[r2SCAN on HSE06 geometries] m-HfO₂, zirconium–vacancy complex (Zr_Hf–V_O), charge -1, spin 1/2, on the O site with 4 Hf at a mean 2.20 Å, about C1 symmetry, nucleus: Hf with 6 O at 2.05 to 2.25 Å, 3.36 Å from the atom with the most spin (remark: hardly checked against measurements for such a metal; the orbital term is left out, and may be large; the isotropic part lacks core polarization): isotropic ¹⁷⁷Hf hyperfine coupling a = 43.8 MHz, axial ¹⁷⁷Hf hyperfine coupling b (A∥ = a + 2b) = 4.08 MHz